Ru (0001), bare, reaction Hf(NEtMe)4 → C12H31HfN4* + H* (by C-H scission; Hf(NEtMe)4 = tetrakis(ethylmethylamido)hafnium) at a full inhibitor layer of trimethoxy(propyl)silane (bound by Si(nPr)(OMe)3 → SiC6H15O3* + ½ H2; 1.9 per nm²), 1.57 nm² surface unit cell | r2SCAN+rVV10 (remark: an unconfirmed saddle; the inhibitors move aside, over an unknown barrier) | reacting C-H distance at the transition state 1.55 Å | reacting H-Ru distance at the transition state 1.96 Å | reacting C-Ru distance at the transition state 2.33 Å
hydrogenated amorphous silicon (a-Si:H) containing 10% hydrogen (H$_{12}$Si$_{108}$ supercell), reaction Si-Si + HF → Si-F + H-Si of one molecule with one Si-Si bond, at one 2.43 Å bond picked for a low product, with the attacked Si bonded to 4 Si, and the leaving Si to 4 Si at angles of 62°, 91° and 119° to the bond | transition-state theory on r2SCAN+rVV10 (remark: not checked against measurements; a learned potential made the glass; other bonds change too; some cells of the glass have a lower form; may be several orders of magnitude too high; the highest of 2 saddles; no tunnelling or back reaction) | log10 of the rate per bond in s⁻¹ (in equilibrium with the gas at 1 bar, 25 °C) 3.7
InSb (F-43m), Sn on In's site at the intrinsic stacking fault on (111), charge +1 | r2SCAN (VASP) (remark: not checked against measurements; uncertain by about 0.005 eV from the potential step across the fault) | segregation energy (on the site nearest the fault plane, negative if bound, from the side of the polar fault on which the guest's energy is lower) -0.003 eV
gaseous GeF2⁻, doublet, anion of: difluorogermylene | ωB97X-D3(BJ) | harmonic wavenumber (mode 1 of 3 in ascending order) 226 cm-1 | harmonic wavenumber (mode 2 of 3 in ascending order) 518 cm-1 | harmonic wavenumber (mode 3 of 3 in ascending order) 547 cm-1
Ta$_3$B$_4$ (No. 71), r2SCAN-relaxed structure, a < b < c | r2SCAN + SOC + Boltzmann transport with a constant mean free path (remark: the same calculation in r2SCAN missed its lab check) | apparent carrier density from the size of the mean Hall coefficient at 295 K 4.94 ×10²² cm⁻³ | Hall mobility at 295 K per nm of mean free path 1.12 cm²/(V s)
gas-phase reaction SiH3Br → SiH2 + HBr | transition-state theory on ωB97M(2)//PBE0-D3(BJ) (remark: not checked against measurements; the saddle lies below the separated products) | log10 of the high-pressure rate constant in s⁻¹ (200 °C) -18.3 | log10 of the high-pressure rate constant in s⁻¹ (300 °C) -12.5 | log10 of the high-pressure rate constant in s⁻¹ (400 °C) -8.4
gas-phase ligand exchange MoH2Cp2 + SiH2I2 → MoHCp2I + SiH3I | ωB97X-D3(BJ) | reaction entropy at 298 K and 1 bar -3.2 J/(mol K) | zero-point contribution to the reaction enthalpy 1.6 kJ/mol
reaction Ru(C6H6)(chd)* → Ru(cyclo[CCHCHCHCHCH])(chd)* + H* on Al-terminated RuAl(100), chd: 1,3-cyclohexadiene | optB88-vdW//rev-vdW-DF2 (remark: this method puts whole depositions too far uphill) | reaction energy (each species adsorbed separately) -2.16 eV